Calculated properties

HSE predicts that Zn₃BeSe₄ in I4̄2m, no. 121 has a calculated Eg (direct) of 2.968 eV. r²SCAN predicts that an arsenic-on-indium substitution in indium gallium zinc oxide in R3m, no. 160 (1 in 4) has an a-axis lattice constant of 3.324 Å, a c-axis length of 25.88 Å, a mean dopant–neighbour distance over the 6 closest atoms of 2.247 Å and a volume change per atom of 0.875 %. N12-SX predicts that ZrBrCl in R3m, no. 160 has a calculated Eg (direct) of 2.027 eV. Measurements on SiO2 (amorphous, fused silica) find a band gap of 9.0 eV (298 K). PBE0 predicts that alpha-cristobalite SiO2 in P41212 has a calculated largest energy gap near the Fermi level of 8.278 eV and a calculated gap between the highest occupied and lowest unoccupied levels of 8.278 eV.